r2SCAN meta-GGA gives CaCuSb2 (P4/nmm, no. 129) a nearest neighbours (Cu–Sb) of 2.61 Å, a nearest neighbours (Sb–Sb) of 3.08 Å and a nearest neighbours (Ca–Sb) of 3.25 Å.